Simulation summary

InGaZnO₄ in a low-density amorphous state at 5.53 g/cm³, Ga atom (bonded to 5 O; to 4 O without the defect; 2.95 Å from the defect) at interstitial H (charge -1; as a hydroxyl; nearest metals Ga at 2.4 Å, In at 2.6 Å, In at 2.7 Å, Ga at 2.7 Å and Ga at 2.9 Å)
functional: HSE06 on r2SCAN geometries
remark: such values missed their lab check; a learned potential made the glass; metals trap two of the electrons, and in HSE06 such forms are almost never as stable as charge +1
C_Q(⁷¹Ga): -20.5 MHz